Calculated properties

Ni$_5$In$_2$ [Cccm, no. 66]
functional: r2SCAN meta-GGA
unit-cell edge length a: 6.277 Å
b-axis lattice constant: 11.18 Å
unit-cell parameter c: 5.294 Å
density ρ: 9.352 g/cm^3
avg. NN distance r$_{NN}$: 2.472 Å
shortest center-to-vertex distance in the In coordination polyhedron: 2.600 Å